Calculated properties

Crystal & Case & Theory & Remark & Mean Δa/a_0 (free cell) [%] & Fractional change in the c lattice constant if the supercell were relaxed [%] & Relative linear expansion perpendicular to c expected on cell optimization [%] & Linear lattice dilation per unit dopant density [Å3] & Calculated energy gap change attributable purely to doping-induced lattice strain [eV] \\
\hline
GaN (space group P63mc) doped with 2.7×10²¹ cm⁻³ Bi (6.25% of the N sublattice) & periodic array of neutral dopants, at the undoped r2SCAN lattice & DFT (r2SCAN) & not checked against measurements & 2.543 & 2.874 & 2.377 & 9.26 & -0.528 \\
4H-SiC (P63mc) with V on 2.78% of the Si sites (1.3×10²¹ cm⁻³) & periodic array of neutral dopants, site beside 4 C (quasi-cubic), at the undoped r2SCAN lattice, site symmetry m & DFT (r2SCAN) & not checked against measurements; another form is close in energy, and other methods may prefer it & 0.178 & 0.105 & 0.214 & 1.32 & 0.006 \\